Simulation summary

GGA-PBEsol predicts that Ag3NbS4 (P-43m) has a lowest zone-center optical phonon frequency (negative if imaginary) of 50.22 1/cm, a one-third of the trace of the high-frequency dielectric tensor of 5.299, an orientationally averaged refractive index in the long-wavelength limit of 2.302 and a Δn (n_e − n_o) of 0.000. MACE-MPA-0 (machine-learned potential) predicts that ZrTi7Si8 (Pmmm) has a lowest zone-center optical phonon frequency (negative if imaginary) of -56.89 1/cm. MACE-MPA-0 (machine-learned potential) gives Ti4In2CO (P-3m1) a lowest zone-center optical phonon frequency (negative if imaginary) of 60.15 1/cm. In experiments on unstrained GaN (wurtzite, P63mc), the electronic permittivity is 5.4 and the refractive index is 2.4 (at 555 nm, 300 K). r²SCAN gives α-GaN (+1% biaxial strain in the (0001) plane) a lowest zone-center optical phonon frequency (negative if imaginary) of 143.7 1/cm, a one-third of the trace of the high-frequency dielectric tensor of 5.487 and an orientationally averaged refractive index in the long-wavelength limit of 2.342. SevenNet-0+D3(BJ) (machine-learned potential) predicts that Sc3AlN4 (P-43m) (+1.5% uniaxial strain along [110]) has a lowest zone-center optical phonon frequency (negative if imaginary) of 210.1 1/cm. GGA-PBEsol gives NiCoAl2 (P4/mmm) (on the lattice of RuCoAl2) a lowest zone-center optical phonon frequency (negative if imaginary) of 167.8 1/cm. SevenNet-l3i5 (machine-learned potential) predicts that SnSi11 (P3m1) has a lowest zone-center optical phonon frequency (negative if imaginary) of 51.55 1/cm. EAM (force field) gives CoAl2 (P-3m1) (remark: doubtful: it relaxed to a cell whose proportions differ from the given one's by over 8%) a lowest zone-center optical phonon frequency (negative if imaginary) of 124.6 1/cm.